{"formula": "Sc2PtZn16", "sg": "R3m, No. 160", "xc": "r2SCAN", "imaginary dielectric function ε_2 (interband only) at 3 eV": 21, "imaginary dielectric function ε_2 (interband only) at 5 eV": 6.2}
{"formula": "La3Ni2Si4", "sg": "C2/m, No. 12", "xc": "r2SCAN", "average volume per atom [Å^3/atom]": 20.3}
{"formula": "Rb3TbDy2O6", "sg": "C2/m, No. 12", "xc": "r2SCAN shifted to the HSE06 gap", "index of refraction at 589 nm for light polarized perpendicular to the ab-plane": 1.82, "refractive index along the b axis at 589 nm": 1.88, "RI at 589 nm (along a)": 1.88}
{"formula": "Hf3Ti3GaSb2", "sg": "P-62m, No. 189", "xc": "r2SCAN", "average interband ε₂ between 800 and 2500 nm": 39}
{"formula": "Rb2TlErF6", "sg": "P21/c, No. 14", "xc": "r2SCAN", "electron density-of-states effective mass [m_e]": 2.0, "effective density of states in the conduction band at 300 K [cm⁻³]": 7.3e+19, "splitting between the lowest and second-lowest conduction bands [eV]": 0.00, "m_h [m_e]": 1.8, "m*_DOS,h [m_e]": 3.9, "300 K effective density of valence-band states N_V [cm⁻³]": 1.9e+20}
{"formula": "Ac(OH)3", "sg": "P63/m, No. 176", "xc": "r2SCAN", "mean atoms-in-molecules (AIM) basin volume for Ac [Å3]": 20.5, "mean atoms-in-molecules (AIM) basin volume for O [Å3]": 15.7, "mean atoms-in-molecules (AIM) basin volume for H [Å3]": 3.7}
{"formula": "ordered YPt2Ga0.5Al0.5", "sg": "P-3m1, No. 164", "xc": "r2SCAN", "L* value": 75, "a* (CIELAB colour)": 5, "b* coordinate in CIELAB colour space": 5, "chroma C*": 7}
{"formula": "Y2Cu2Te", "sg": "P-6m2, No. 187", "xc": "r2SCAN", "formation enthalpy [eV per atom]": -0.78}